Computed values

Calculations on zinc blende InSb with r²SCAN+rVV10 yield a dν/dP of the highest-wavenumber mode of 5.4 cm-1/GPa, a γi of the highest-frequency mode of 1.37, a lowest mode Grüneisen parameter γi, excluding modes below 50 cm-1 of 1.37 and a volumetric elastic modulus of 45 GPa. Experimentally, InSb (F-43m) has a bulk modulus of 46.7 GPa.
Calculations on tetragonal InAlSb2 [P-4m2, #115] with r²SCAN+rVV10 yield a dν/dP of the highest-wavenumber mode of 6.2 cm-1/GPa, a γi of the highest-frequency mode of 1.01, a lowest mode Grüneisen parameter γi, excluding modes below 50 cm-1 of -2.4 and a volumetric elastic modulus of 52 GPa.
With r²SCAN+U, we obtain for MnScO3 [P63cm] a dν/dP of the highest-wavenumber mode of 4.6 cm-1/GPa, a γi of the highest-frequency mode of 1.14, a lowest mode Grüneisen parameter γi, excluding modes below 50 cm-1 of -0.6 and a volumetric elastic modulus of 186 GPa.
With r²SCAN+U, we obtain for tetragonal Ti4O5 [I4/m, #87] (remark: In frozen waves, with the same functional and other k-points, the mode nearest to the one at 177 cm⁻¹ lies at 189, so that frequency is doubtful; In frozen waves, with the same functional and other k-points, the mode nearest to the one at 539 cm⁻¹ lies at 515, so that frequency is doubtful) a dν/dP of the highest-wavenumber mode of 6.5 cm-1/GPa, a γi of the highest-frequency mode of 2.16, a lowest mode Grüneisen parameter γi, excluding modes below 50 cm-1 of -1.02 and a volumetric elastic modulus of 179 GPa.
Calculations on Ge2ON2 [Cmc21] with r2SCAN yield a dν/dP of the highest-wavenumber mode of 2.5 cm-1/GPa, a γi of the highest-frequency mode of 0.23, a lowest mode Grüneisen parameter γi, excluding modes below 50 cm-1 of -0.3 and a volumetric elastic modulus of 85 GPa.
With r2SCAN, we obtain for Gd2Ir2O7 [Fd-3m] a dν/dP of the highest-wavenumber mode of 5.4 cm-1/GPa, a γi of the highest-frequency mode of 1.77, a lowest mode Grüneisen parameter γi, excluding modes below 50 cm-1 of 0.65 and a volumetric elastic modulus of 215 GPa.
With r2SCAN, we obtain for Mg3Ti2O7 [Cmc21] a dν/dP of the highest-wavenumber mode of 4.2 cm-1/GPa, a γi of the highest-frequency mode of 0.91 and a volumetric elastic modulus of 170 GPa.
With r2SCAN, we obtain for NiAs-type CrSb a dν/dP of the highest-wavenumber mode of 4.7 cm-1/GPa, a γi of the highest-frequency mode of 1.46, a lowest mode Grüneisen parameter γi, excluding modes below 50 cm-1 of 1.46 and a volumetric elastic modulus of 76 GPa.
Calculations on wurtzite GaN with r2SCAN yield a dν/dP of the highest-wavenumber mode of 4.5 cm-1/GPa, a γi of the highest-frequency mode of 1.27, a lowest mode Grüneisen parameter γi, excluding modes below 50 cm-1 of -0.3 and a volumetric elastic modulus of 197 GPa. When GaN (P63mc) is measured, the bulk modulus is 204 GPa (wurtzite).
With r2SCAN, we obtain for orthorhombic Y3CuO [Cmcm, #63] a dν/dP of the highest-wavenumber mode of 7.4 cm-1/GPa, a γi of the highest-frequency mode of 1.99, a lowest mode Grüneisen parameter γi, excluding modes below 50 cm-1 of 1.0 and a volumetric elastic modulus of 82 GPa.
Calculations on 1T-HfS2 with r²SCAN+rVV10 yield a dν/dP of the highest-wavenumber mode of 6.5 cm-1/GPa, a γi of the highest-frequency mode of 0.57, a lowest mode Grüneisen parameter γi, excluding modes below 50 cm-1 of 0.21 and a volumetric elastic modulus of 30 GPa. When it is measured, the bulk modulus is 31.9 GPa.
Calculations on monoclinic Sr2TiSnO6 [C2/m, #12] with r2SCAN yield a dν/dP of the highest-wavenumber mode of 6.6 cm-1/GPa, a γi of the highest-frequency mode of 1.44, a lowest mode Grüneisen parameter γi, excluding modes below 50 cm-1 of 0.72 and a volumetric elastic modulus of 174 GPa.
Calculations on PdGa5 [I4/mcm] with r2SCAN yield a dν/dP of the highest-wavenumber mode of 4.4 cm-1/GPa, a γi of the highest-frequency mode of 1.39, a lowest mode Grüneisen parameter γi, excluding modes below 50 cm-1 of -0.1 and a volumetric elastic modulus of 83 GPa.
With r²SCAN+U, we obtain for orthorhombic FeIn2TeO8 [Cmmm, #65] a dν/dP of the highest-wavenumber mode of 6.6 cm-1/GPa, a γi of the highest-frequency mode of 1.35 and a volumetric elastic modulus of 161 GPa.
With r2SCAN, we obtain for AlB2-type HfB2 [P6/mmm, #191] a dν/dP of the highest-wavenumber mode of 4.3 cm-1/GPa, a γi of the highest-frequency mode of 1.36, a lowest mode Grüneisen parameter γi, excluding modes below 50 cm-1 of 1.35 and a volumetric elastic modulus of 255 GPa. In experiments on it, the bulk modulus is 210 GPa (298 K, derived from measured Young's and shear moduli; common value for TiB2, ZrB2 and HfB2).
Calculations on hexagonal BaMn(CO3)F2 [P63/m, #176] with r²SCAN+U yield a dν/dP of the highest-wavenumber mode of 6.2 cm-1/GPa, a γi of the highest-frequency mode of 0.27, a lowest mode Grüneisen parameter γi, excluding modes below 50 cm-1 of -0.1 and a volumetric elastic modulus of 64 GPa.